DFT-PBEsol gives In substituting for Si in SiGe (P3m1) (1 in 18) (remark: doubtful) a substitution energy E_sub of 0.8 eV.
DFT (LDA) predicts that neutral hydrogen at an interstitial site in ordered Cd₀.₅Zn₀.₅Se (P4̄m2) (vs. pure elements, 32 atoms/cell) has a ΔEf of 2.0 eV.
PET-MAD-S 1.6 (machine-learned potential) gives a 2D form of boron nitride (Fmm2) (1-layer) (remark: doubtful: it includes the strain energy of another functional's geometry) a ΔEf of -1.4 eV/atom.
rVV10 gives a neutral vacancy on the tellurium sublattice (site 1 of 4) in ordered W₀.₂₅Mo₀.₇₅Te₂ (P6̄m2) (36-atom supercell) an average outward relaxation of the first-neighbor shell around the defect of 0.482 angstrom and a maximum host-atom displacement of 1.769 angstrom.
DFT-PBEsol predicts that the CoFe(010) surface (Cmmm) (slab thickness = 6.0 Å) has a specific surface energy of 2.6 J/m2.
PW91 gives the BaAu₂PbO₄(010) surface (C2/m) (slab thickness = 7.6 Å) a theoretical minimum direct energy gap of 0.211 eV.
MACE-MPA-0 (machine-learned potential) predicts that the (100) surface of LaCo2B2 (I4/mmm) (7.1 Å film) has a specific surface energy of 1.9 J/m2.
DFT-r2SCAN gives the thortveitite-type magnesium pyroarsenate(110) surface (C2/m) (slab thickness = 15.3 Å) an E_vac − E_CBM of 3.8 eV.
DFT-PBEsol gives the (010) surface of ZrTiSi4 (Amm2) (9.0 Å film) an average distance from each atom to its closest neighbor of 2.499 angstrom, a separation of the film's two opposite outermost atomic planes of 7.577 angstrom and a smallest interatomic separation of 2.370 angstrom.
DFT-PBE gives the ordered Cd₀.₂Zn₀.₈S(112̄0) surface (R3m) (slab thickness = 7.7 Å) (remark: doubtful: it includes the strain energy of another functional's geometry) a specific surface energy of 0.4 J/m2.
DFT (LDA) predicts that cesium bismuth molybdate (P3̄m1) has a cell volume per atom of 20 Å³ per atom.
MACE-MPA-0 (machine-learned potential) gives the Co₂NiSi₆(101̄0) surface (P3̄m1) (slab thickness = 9.9 Å) a specific surface energy of 1.6 J/m2.